tetragonal AuCu2GeTe4 [I-42m, No. 121], (001) biaxial strain, ε = +3%; PET-MAD-S 1.6 (machine-learned potential); volume 28.0 Å^3/atom
orthorhombic Ca2Zr2S3O3 [Fmm2, No. 42]; evGW0@r2SCAN; calculated minimum vertical band gap 2.983 eV
monoclinic C10H16N2O3Se4 [C2/c, No. 15], lattice parameters set to C10H16N2O3S4 values; r2SCAN+D3(BJ); calculated E_gap 2.66 eV
orthorhombic NaAu3ZrTe4 [Imm2, No. 44]; SevenNet-l3i5 (machine-learned potential); highest zone-center phonon frequency of the computed cell 231.6 1/cm; total-energy difference E − E(ordered P-43m) 63.83 meV atom⁻¹
Mo10B4AsP [I422], +2% uniaxial strain along [100]; PET-OMAD-S (machine-learned potential); volume 12.5 Å^3/atom
rhombohedral Rb3K2LiSb2 [R-3m, No. 166]; PBEsol; formation energy from the elements -0.43 eV atom⁻¹
tetragonal MgScIn6 [P4/mmm, No. 123]; PBEsol; average DOS within approximately ±0.2 eV of the Fermi level 0.576 states/eV per atom
hexagonal CoIr3Ge2 [P-6m2, No. 187], under 6 GPa pressure; v2-sregTM; average DOS within approximately ±0.2 eV of the Fermi level 0.587 states/eV per atom
trigonal ordered GaAs0.375Sb0.625 [P3m1, No. 156], applied [11-20]–[1-100] shear of +1.5%; PBEsol; E_strain 0.642 meV atom⁻¹; stress in shear 0.522 GPa
orthorhombic calcium zirconium trioxide [Pnma, No. 62], [010] axis strained uniaxially by +0.8%; rigid-ion Morse (force field); E_strain 0.803 meV atom⁻¹; applied uniaxial stress (σ > 0 for tension) 2.469 GPa
inverse spinel triiron tetraoxide, [110] axis strained uniaxially by +2%; MS-PBEl; average DOS within approximately ±0.4 eV of the Fermi level 0.308 states/eV per atom; near-EF spin polarization -86.75 %; maximum local spin moment 3.773 Bohr magnetons [observed: unstrained Fe3O4 (Fd-3m): ordered moment = 3.82 μB (single crystal, for Fe, 298 K, A (tetrahedral) site, 1.2% Ti, room temperature uncertain)]
TiMo3W2PtIr [Pm]; PET-OMat-S (machine-learned potential); volume 15.7 Å^3/atom
tetragonal K5AgO2Se [P4/mmm, No. 123], [001] axis strained uniaxially by +1%; HISS (remark: doubtful); electron effective mass 0.65 m0
ScAl6GaN8 [P3m1]; PBEsol; E_onset (α = 10 μm⁻¹) 3.882 eV; optical reflectivity at a wavelength of 589 nm 16.96 %; RI at 589 nm 2.401; k (589 nm) 0.000; RI at 193 nm 2.864; k (193 nm) 1.282
rhombohedral NiGaSi2O6 [R3, No. 146], R3 configuration, 23% heteroatomic pairs; MACE-MPA-0 (machine-learned potential); volume 11.4 Å^3/atom
rhombohedral InGaSSe [R3m, No. 160], (0001) biaxial strain, ε = -0.8%; GW (G0W0 from r2SCAN); calculated minimum vertical band gap 1.982 eV
MgZnSe2 [Pmm2]; PBEsol (remark: doubtful: it relaxed to a cell whose proportions differ from the given one's by over 8%); total-energy difference E − E(ordered I-42d) 5.135 meV atom⁻¹
triclinic C9H7P3 [P-1, No. 2], (001) biaxial strain, ε = -1%; HSE06+D3; maximum first-shell P–neighbour separation r_max 1.820 Å; strain perpendicular to the (001) plane 0.622 %
tetragonal TaPd5Zn4 [P4/mmm, No. 123]; MACE-MPA-0 (machine-learned potential); formation energy from the elements -0.52 eV atom⁻¹
half-Heusler TiNiGe [F-43m, No. 216], [111] axis strained uniaxially by +2.4%; PBEsol; electron effective mass 0.89 m0
monoclinic C2H6Hg [P2_1/c, No. 14], applied [001]–[010] shear of +1.12%; rVV10; E_strain 0.031 meV atom⁻¹; stress in shear 0.080 GPa
orthorhombic discandium trisulfide (Sc2S3) [Fddd, No. 70]; HSE06; volume 21.3 Å^3/atom
černýite (copper cadmium tin sulphide), [110] axis strained uniaxially by -1%; SCAN0; calculated E_gap 2.05 eV [observed: unstrained Cu2CdSnS4 (I-42m): band gap = 1.37 eV]
tetragonal Ca5Cd4Al [P4/mmm, No. 123]; PBEsol (remark: doubtful); average DOS within approximately ±0.2 eV of the Fermi level 0.609 states/eV per atom